DFT results

## ordered Hg$_{0.5}$Zn$_{0.5}$O in #160
PET-OMAD-S (machine-learned potential) results
volume: 14 Å3/atom

## YScInN$_3$ in #8, [001], [010] shear strain component = +4.5%
PBEsol0 results
computed smallest direct gap: 2.925 eV